DFT results

Formula, Space group, Case, Theory, Result
SrAg2GaSi, I4mm, "(100) surface, 8.9 Å film", vdW-DF2, D(E) averaged from about 0.2 eV below to about 0.2 eV above EF 0.359 states/eV per atom
titanium manganese telluride Ti2MnTe6, "C2/m, #12", "2D sheet, 2L", rVV10, E_vac − EF 4.94 eV